At the harmonic transition-state theory on optB88-vdW//rev-vdW-DF2 level, the reaction H2O2* → 2 OH* on Ir(111) precovered with 1.9 hfac per nm² (1.61 nm² cell, hfac: hexafluoroacetylacetonate) (remark: the same calculation in rev-vdW-DF2 missed its lab check on clean surfaces' barriers; the layer rearranges into a higher form than its reference, and a lower one may exist; the saddle has no imaginary mode on a rigid slab; the saddle is mainly another motion than the bond's breaking) shows a log10 of the reverse rate coefficient in s⁻¹ per surface site at 300 °C, for unit coverages of the reacting species of -7.9.
According to harmonic transition-state theory on rev-vdW-DF2, the reaction Rh(cod)(Cp)* → Rh(cyclo[CCH2CH2CHCHCH2CH2CH])(Cp)* + H* on Rh(100) (cod: 1,5-cyclooctadiene) (remark: this method missed its lab check on barriers; an adsorbate's ring lies on the surface, and has nearly left its metal; only an estimate, as no saddle converged) has a log10 of the reverse rate coefficient in s⁻¹ per surface site at 300 °C, for unit coverages of the reacting species of -10.6.
At the harmonic transition-state theory on RPBE//rev-vdW-DF2 level, the reaction CO* → C* + O* on Al/Co-terminated CoAl(110) shows a log10 of the reverse rate coefficient in s⁻¹ per surface site at 300 °C, for unit coverages of the reacting species of 0.2.
According to harmonic transition-state theory on rev-vdW-DF2, the splitting of surface-bound Si2H6 into 2 surface-bound SiH3 fragments on the (110) face of molybdenum already carrying 1.7 (CH3)3CN per square nanometer (1.75 nm² cell) (remark: this method missed its lab check on clean surfaces' barriers; an adsorbed state may be short-lived; the path may rise further; only an estimate, as no saddle converged; further bonds break past the saddle) has a log10 of the reverse rate coefficient in s⁻¹ per surface site at 300 °C, for unit coverages of the reacting species of -28.1.
According to harmonic transition-state theory on RPBE//rev-vdW-DF2, the surface reaction SiI2N(C(CH3)(NCH(CH3)2))(CH(CH3)2)(ads) → iPr-amd(ads) + SiI2(ads) on the Co/Si termination of CoSi2(110) (iPr-amd: N,N'-diisopropylacetamidinate) (remark: an adsorbate has partly split; further bonds break past the saddle) has a log10 of the reverse rate coefficient in s⁻¹ per surface site at 300 °C, for unit coverages of the reacting species of -1.5.
According to harmonic transition-state theory on optB88-vdW//rev-vdW-DF2, the reaction Ru(C6H6)(tmm)* → Ru(cyclo[CCHCHCHCHCH])(tmm)* + H* on Ru(0001) (tmm: trimethylenemethane) (remark: the same calculation in rev-vdW-DF2 missed its lab check on barriers; an adsorbate's ring lies on the surface, and has nearly left its metal) has a log10 of the reverse rate coefficient in s⁻¹ per surface site at 300 °C, for unit coverages of the reacting species of -18.8.
At the harmonic transition-state theory on rev-vdW-DF2 level, the reaction ZrCp2Cl* + Al(CH3)3Cl* → Zr(CH3)Cp2Cl* + Al(CH3)2Cl* on Al-terminated D023-ZrAl3(110) (remark: this method missed its lab check on barriers; only an estimate, as no saddle converged) shows a log10 of the reverse rate coefficient in s⁻¹ per surface site at 300 °C, for unit coverages of the reacting species of 2.6.
According to harmonic transition-state theory on r²SCAN+rVV10//rev-vdW-DF2, the splitting of surface-bound SiH4 into adsorbed SiH3 and one hydrogen adatom on the silicon-terminated (110) face of Mo3Si precovered with 7.4 bromine atoms per square nanometer (1.35 nm² cell) (remark: the same calculation in rev-vdW-DF2 missed its lab check on clean surfaces' barriers; the layer rearranges into a higher form than its reference, and a lower one may exist; an adsorbed state may be short-lived) has a log10 of the reverse rate coefficient in s⁻¹ per surface site at 300 °C, for unit coverages of the reacting species of 10.0.
At the harmonic transition-state theory on optB88-vdW//rev-vdW-DF2 level, the reaction Pt(CH3)3(Cp)* + O* → Pt(CH2)(CH3)2(Cp)* + OH* on Pt(111) (remark: the same calculation in rev-vdW-DF2 missed its lab check on barriers; an adsorbate's ring lies on the surface, and has nearly left its metal) shows a log10 of the reverse rate coefficient in s⁻¹ per surface site at 300 °C, for unit coverages of the reacting species of -9.1.
According to harmonic transition-state theory on rev-vdW-DF2, the step H2* + F* → HF* + H* on Al/Rh-terminated RhAl(110) at a pre-existing F coverage of 9.9 per nm² (1.01 nm² cell) (remark: this method missed its lab check on clean surfaces' barriers; the surface itself rearranges; the layer rearranges into a lower form than its reference; the layer has a lower arrangement that the search missed; the barrier may be too high, as the path starts above the reactants' lowest state; the search may have missed a lower arrangement of the layer; may include a further rebuilding of the surface; only an estimate, as no saddle converged) has a log10 of the reverse rate coefficient in s⁻¹ per surface site at 300 °C, for unit coverages of the reacting species of 6.1.
According to harmonic transition-state theory on r²SCAN+rVV10//rev-vdW-DF2, SiH3Br* dissociation into SiH2Br* + H* on ScSi(010) (Sc/Si termination, c < a < b setting) (remark: the same calculation in rev-vdW-DF2 missed its lab check on barriers; a bond is so stretched that an adsorbate may be little more than its pieces; it probably has a faster way to split; no saddle was found on the path) has a log10 of the reverse rate coefficient in s⁻¹ per surface site at 300 °C, for unit coverages of the reacting species of 6.7.
At the harmonic transition-state theory on RPBE//rev-vdW-DF2 level, the reaction Ru(Me-amd)2(CO)2* → Ru(Me-amd)2(CO)* + CO* on Ru/Si-terminated CsCl-type RuSi(110) (Me-amd: N,N'-dimethylacetamidinate) (remark: the barrier may be too low, as DFT didn't follow the whole path) shows a log10 of the reverse rate coefficient in s⁻¹ per surface site at 300 °C, for unit coverages of the reacting species of -2.2 and a log10 of the reactive sticking coefficient at 300 °C of -21.4.
At the harmonic transition-state theory on r²SCAN+rVV10//rev-vdW-DF2 level, the surface reaction MoP(PF3)4(ads) → MoP(PF3)3(ads) + PF3(ads) on Mo/N-terminated β-Mo2N(001) (remark: the same calculation in rev-vdW-DF2 missed its lab check on barriers; the barrier may be too low, as DFT didn't follow the whole path; an earlier saddle may be higher) shows a log10 of the reverse rate coefficient in s⁻¹ per surface site at 300 °C, for unit coverages of the reacting species of -0.4.
According to harmonic transition-state theory on optB88-vdW//rev-vdW-DF2, the surface step AlH(CH3)2Cl* + Cu* → Al(CH3)2Cl* + CuH* on the Al/Cu-terminated (101) surface of θ-CuAl2 (remark: the same calculation in rev-vdW-DF2 missed its lab check on barriers; the saddle has no imaginary mode on a rigid slab) has a log10 of the reverse rate coefficient in s⁻¹ per surface site at 300 °C, for unit coverages of the reacting species of 9.4.
At the harmonic transition-state theory on RPBE//rev-vdW-DF2 level, Si3H8* → SiH3SiH2SiH2* + H* on Si-terminated C54-TiSi2(111) with preadsorbed CH3CH(CH3)O at 4.4 nm⁻² (1.36 nm² cell) (remark: the surface itself rearranges; the layer rearranges into a higher form than its reference, and a lower one may exist; the layer has a lower arrangement that the search missed; the saddle has no imaginary mode on a rigid slab; counts from the reactant's rearranged layer; the top may be too high, as its layer is in a higher form than the reactant's; the search may have missed a lower arrangement of the layer; the barrier may be too low, as DFT didn't follow the whole path) shows a log10 of the reverse rate coefficient in s⁻¹ per surface site at 300 °C, for unit coverages of the reacting species of -3.0.
According to harmonic transition-state theory on RPBE//rev-vdW-DF2, the reaction Hf(CH3O)(MeCp)2(CH3)* → Hf(cyclo[C(CH2)CHCHCHCH])(CH3O)(MeCp)(CH3)* + H* on Si-terminated HfSi(210) (axes b < c < a) (remark: an adsorbate's ring lies on the surface, and has nearly left its metal) has a log10 of the reverse rate coefficient in s⁻¹ per surface site at 300 °C, for unit coverages of the reacting species of 5.2.
At the harmonic transition-state theory on r²SCAN+rVV10//rev-vdW-DF2 level, dissociation of adsorbed SiH3Cl into adsorbed SiH3 and adsorbed Cl on Ni-terminated δ-Ni2Si(100), axes ordered b < a < c, at a CO precoverage of 5.7 nm⁻² (1.05 nm² cell) (remark: the same calculation in rev-vdW-DF2 missed its lab check on clean surfaces' barriers; the layer rearranges into a higher form than its reference, and a lower one may exist; the barrier may be too high, as the path starts above the reactants' lowest state; no saddle was found on the path) shows a log10 of the reverse rate coefficient in s⁻¹ per surface site at 300 °C, for unit coverages of the reacting species of 5.2.
According to harmonic transition-state theory on optB88-vdW//rev-vdW-DF2, acac release from adsorbed SiCl3OC(CH3)(CHC(CH3)(O)) to give adsorbed acac and adsorbed SiCl3 on Ni/Si-terminated NiSi(010) (axes b < a < c) (acac: acetylacetonate) (remark: the same calculation in rev-vdW-DF2 missed its lab check on barriers; the path may rise further; only an estimate, as no saddle converged) has a log10 of the reverse rate coefficient in s⁻¹ per surface site at 300 °C, for unit coverages of the reacting species of -0.4 and a log10 of the reactive sticking coefficient at 300 °C of 0.0.
According to harmonic transition-state theory on rev-vdW-DF2, the reaction step from Al(CH3)2* and NiCl2* to Al(CH3)2Cl* and NiCl* on the Ni(111) facet (remark: this method missed its lab check on barriers; a bond is so stretched that an adsorbate may be little more than its pieces; a pose with a barely broken bond is lower; only an estimate, as no saddle converged) has a log10 of the reverse rate coefficient in s⁻¹ per surface site at 300 °C, for unit coverages of the reacting species of 11.7.
According to harmonic transition-state theory on rev-vdW-DF2, the SiH2I2* → SiHI2* + H* step on PtSi(011) with Si termination, axes b < a < c, and 5.1 F per nm² preadsorbed (1.58 nm² cell) (remark: this method missed its lab check on clean surfaces' barriers) has a log10 of the reverse rate coefficient in s⁻¹ per surface site at 300 °C, for unit coverages of the reacting species of 8.5.
According to harmonic transition-state theory on RPBE//rev-vdW-DF2, the splitting of surface-bound SiH3CH3 into adsorbed SiH2CH3 and one hydrogen adatom on the silicon-terminated (10-12) face of NbSi2 precovered with 6.5 bromine atoms per square nanometer (1.53 nm² cell) (remark: the surface itself rearranges) has a log10 of the reverse rate coefficient in s⁻¹ per surface site at 300 °C, for unit coverages of the reacting species of 7.7 and a log10 of the reactive sticking probability at 300 °C, assuming no blocking by the layer of -15.9.
According to harmonic transition-state theory on optB88-vdW//rev-vdW-DF2, the elementary step SiH3Cl* → SiH2Cl* + H* on CoSi(100) (Co/Si termination) precovered with 1.9 cyclopentadienyl (Cp) per nm² (1.56 nm² cell) (remark: the same calculation in rev-vdW-DF2 missed its lab check on clean surfaces' barriers) has a log10 of the reverse rate coefficient in s⁻¹ per surface site at 300 °C, for unit coverages of the reacting species of 8.6 and a log10 of the reactive sticking probability at 300 °C, assuming no blocking by the layer of 0.0.
At the harmonic transition-state theory on optB88-vdW//rev-vdW-DF2 level, the reaction SiH4* + Br* → SiH3* + HBr* on Si-terminated hexagonal MoSi2(10-11) (remark: the same calculation in rev-vdW-DF2 missed its lab check on barriers) shows a log10 of the reverse rate coefficient in s⁻¹ per surface site at 300 °C, for unit coverages of the reacting species of 3.7.
At the harmonic transition-state theory on RPBE//rev-vdW-DF2 level, the step in which adsorbed RuF5 and adsorbed AlH2 react to give adsorbed RuF4 and adsorbed AlH2F on Al/Ru-terminated RuAl(110) (remark: the saddle has no imaginary mode on a rigid slab) shows a log10 of the reverse rate coefficient in s⁻¹ per surface site at 300 °C, for unit coverages of the reacting species of -9.9.